Computed values

When the reaction Si(OH)(OtBu)3 → Si(OtBu)3* + OH* (Si(OH)(OtBu)3 = tris(tert-butoxy)(hydroxy)silane) at a full inhibitor layer of (dimethylamino)trimethylsilane (bound by SiMe3(NMe2) → SiC5H14N* + ½ H2; 2.0 per nm²), less one molecule per cell, on clean tungsten (110) surface (surface cell area 1.48 nm²) is calculated with r2SCAN+rVV10 (remark: not checked against measurements), the transition-state energy relative to the separated reactants is -0.14 eV, the reaction barrier from the adsorbed state is 1.28 eV, the inhibitor-induced shift in transition-state energy (inhibited minus uninhibited surface, each at its best site) is 1.82 eV and the reaction energy from the separated reactants to the adsorbed products is -1.29 eV. We ran optB88-vdW//r2SCAN+rVV10 on the reaction [C3H7O]* + Ru(tmm)(CO)3 → [C3H7O]Ru(tmm)(CO)2* + CO (Ru(tmm)(CO)3 = tricarbonyl(trimethylenemethane)ruthenium) at a full inhibitor layer of isopropanol (bound by iPrOH → C3H7O* + ½ H2; 5.0 per nm²) on clean TiN(100) (surface cell area 1.78 nm²) (remark: not checked against measurements; from a constrained structure, not a true saddle) and found that its transition-state energy relative to the separated reactants is 5.54 eV and its reaction barrier from the adsorbed state is 6.11 eV. When MoO2Cl2 adsorbed on a full inhibitor layer of (dimethylamino)trimethylsilane (bound by SiMe3(NMe2) + F* → C2H6N* + SiC3H9F; 2.5 per nm²), less one molecule per cell, on a-HfO$_2$ with 6.7 F/nm² (in-plane cell area 1.19 nm², pressure of the gas 10 Pa) is calculated with transition-state theory on rev-vdW-DF2//r2SCAN+rVV10 (remark: not checked against measurements; one patch of a glass that a learned potential made; the slab has a lower form; with estimated vibrations), the base-10 logarithm of the equilibrium fractional coverage of the intact adsorbate at 400 °C, without reactions is -6.5. When the reaction CoCp2 → C10H9Co* + H* (by C-H scission; CoCp2 = bis(cyclopentadienyl)cobalt) at a full inhibitor layer of aniline (bound by aniline → C6H6N* + ½ H2; 1.9 per nm²) on clean ruthenium (0001) surface (in-plane cell area 1.57 nm², pressure of the gas 10 Pa) is calculated with transition-state theory on rev-vdW-DF2//r2SCAN+rVV10 (remark: not checked against measurements; assumes that the H is carried off; with estimated vibrations), the log10 of the net rate per site in s⁻¹ at 150 °C, ignoring competing reactions is 4.3, the log10 of the net rate per site in s⁻¹ at 250 °C, ignoring competing reactions is 4.2 and the log10 of the net rate per site in s⁻¹ at 350 °C, ignoring competing reactions is 4.2.